| formula | case | functional | remark | core-level Zr 3d binding-energy shift (relative to the mean line inside the amorphous Hf0.5Zr0.5O2 without the defect) [eV] |
|---|---|---|---|---|
| a-Hf0.5Zr0.5O2/a-SiO2 stack | Zr atom (bonded to 6 O at 2.01 to 2.47 Å; 4.5 Å from the defect's centre; 6.1 Å into the amorphous Hf0.5Zr0.5O2 from the interface) at interstitial H (charge -1; 3.0 Å into the amorphous Hf0.5Zr0.5O2 from the interface) in a stack | r²SCAN ΔSCF on HSE06 geometries | atoms' shifts narrowly missed their lab check; one small model of the interface | 0.11 |